DFT (r2SCAN) predicts that CsHgBiF<sub>6</sub> [P3] (remark: without LO-TO splitting) has a highest zone-center phonon of 401 cm-1.

DFT (PBEsol) gives Ca<sub>2</sub>SnGeSe<sub>4</sub> [P2/m] ((001) in-plane biaxial strain of -2.25%, no out-of-plane cell relaxation) an energy relative to the unstrained cell of 10.07 meV/atom and a mean in-plane stress, positive in tension of -2.991 GPa.

HSEsol+SOC predicts that TiMoZn<sub>4</sub> [P4/mmm] has a density of states within about 0.2 eV of the Fermi level of 0.256 states/eV per atom.

DFT (r2SCAN) gives ordered In<sub>0.5</sub>Al<sub>0.5</sub>N [I-42d] a calculated band gap of 1.84 eV. In experiments on In0.5Al0.5N (alloy, wurtzite, P63mc), the optical gap is 2.56 eV (film, sputtered on sapphire, degenerate n-type 10^20-10^21 cm-3, Burstein-Moss shifted).

hybrid DFT (HSE06) gives Mg<sub>2</sub>AgZn<sub>2</sub>Hg [C2/m] ((001)-plane biaxial strain: +1.5%) (remark: without LO-TO splitting) a highest zone-center phonon of 235 cm-1.

r2SCAN+rVV10 gives FeCo<sub>3</sub>Ni<sub>2</sub>Zn<sub>2</sub>N<sub>2</sub> [Fmmm] a volume of 10.4 Å³/atom.

DFT (PBEsol) predicts that Mg6LaHf [P4/mmm] has a density of states within about 0.2 eV of the Fermi level of 0.541 states/eV per atom, a shear modulus (Hill average) of 30.46 GPa, a Young's modulus (Hill average) of 74.48 GPa, an elastic constant C11 of 103.5 GPa, an elastic constant C12 of 4.38 GPa and an elastic constant C13 of 30.67 GPa.

hybrid DFT (HSE06) predicts that YCrF<sub>6</sub> [Fm-3m] (cell parameters taken from YTiF<sub>6</sub>) has a magnetic moment of 0.38 μB/atom.